First-principles data

Q: What does ωB97M-V/SMD//B3LYP-D4 give for the intermediate in the aqueous cleavage of the Si-F bond of Si(OH)3-F by OH⁻ (2 further explicit waters, etchant at 1 mol/L, associative path; at this point: adduct)?
A: The Si-F Wiberg bond order (bond to the leaving group) is 0.46, the intrinsic atomic orbital charge on the central Si is 1.91 e and the intrinsic atomic orbital charge on the leaving F is -0.67 e.

Q: What does ωB97M-V/SMD//B3LYP-D4 give for the second transition state in the aqueous cleavage of the Si-F bond of Si(SiH3)3-F (a cluster model of silicon after a halogen's etch) by acid hydrolysis with H3O⁺ (4 further explicit waters, etchant at 1 mol/L, associative path; at this point: Si-F breaks and H transfer)?
A: The Si-F Wiberg bond order (bond to the leaving group) is 0.14, the intrinsic atomic orbital charge on the central Si is 0.42 e and the intrinsic atomic orbital charge on the leaving F is -0.60 e.